PBEsol on HSE06 geometries predicts that the Mo$_\text{i}$ defect in GaN (charge +2, spin 1, about Cs symmetry, nucleus: Ga with 4 N at 1.83 to 2.06 Å and 1 Mo at 2.43 Å, 2.43 Å from the atom with the most spin, mean of 2 alike) (remark: the isotropic part lacks core polarization) has a gallium-69 contact hyperfine constant of -8.49 MHz and an anisotropic part (A∥ − a$_{iso}$)/2 of the ⁶⁹Ga hyperfine interaction of 4.62 MHz.